DFT results

[GFN1-xTB (tight binding)] 1T-NbSe2 (space group P-3m1), +1.2% uniaxial strain along [1-100]: density of states N(E) averaged over approximately E_F ± 0.2 eV = 1.216 states/eV per atom, mean carrier speed at the Fermi energy = 2.032 10⁵ m/s, strain-induced change in total energy = 0.426 meV/atom, applied uniaxial stress (σ > 0 for tension) = 0.587 GPa
[r2SCAN] ZrTi₂WC₄ (space group C2/m): density of states N(E) averaged over approximately E_F ± 0.2 eV = 0.294 states/eV per atom
[PBEsol] Ta₂Ag₃ (space group I4/mmm): density of states N(E) averaged over approximately E_F ± 0.2 eV = 0.750 states/eV per atom, modulus of rigidity (Hill average) = 49.30 GPa, E_VRH = 134.5 GPa, stiffness matrix element C11 = 246.9 GPa, stiffness matrix element C12 = 119.1 GPa, stiffness matrix element C13 = 133.9 GPa
[LDA (VWN)] FePtSe (space group P3̄m1): density of states N(E) averaged over approximately E_F ± 0.2 eV = 0.767 states/eV per atom, degree of spin polarisation around E_F = 14.04 %, maximum site-projected spin moment = 2.190 μB